formula & space group & case & functional & result \\
\hline
orthorhombic B3 Ge1 Nb2 & Cmcm & - & DFT-r2SCAN & theoretical energy gap 0.0 eV \\
rhombohedral N19 Nb3 Zr16 & R-3 & neutral $\mathrm{V_{N}}$ center, N-rich growth conditions & DFT-r2SCAN & E$_{f}$ 0.9 eV \\
trigonal dipotassium tetratungstate (K$_{2}$W$_{4}$O$_{13}$) & P-3 & - & DFT-r2SCAN & ρ$_{calc}$ 6.16 g/cm3; decomposition energy ΔE$_{d}$ (compound minus competing phases) -7 meV/atom; energy of cohesion 6.08 eV/atom \\
monoclinic Cd10 Cu4 Ga5 Li1 S20 & P2 & - & DFT-HSE06 & theoretical minimum direct energy gap 1.77 eV; theoretical band gap with SOC 1.65 eV \\